First-principles data

When GeB3 (space group Imma) is calculated with r²SCAN, the electrons per atom (filled shells, Ge 4s) is 1.2, the band centre from the valence band top (filled shells, Ge 4s) is -8.14 eV, the electrons per atom (filled shells, Ge 4p) is 2.4, the band centre from the valence band top (filled shells, Ge 4p) is -2.83 eV, the electrons per atom (filled shells, B 2p) is 2.4 and the band centre from the valence band top (filled shells, B 2p) is -4.58 eV.
We ran r²SCAN on Co21U2B6 (space group Fm-3m) and found that its bulk modulus is 235 GPa.
When GaAgMg2Ba (space group I4mm) is calculated with r²SCAN, the mean Bader basin volume (Ba) is 29.5 Å³, the mean Bader basin volume (Mg) is 10.0 Å³, the mean Bader basin volume (Ag) is 40.1 Å³ and the mean Bader basin volume (Ga) is 41.8 Å³.
When C12H14CdN4O7S (space group Cc) is calculated with r2SCAN+rVV10, the distance to the next valence band is 0.00 eV.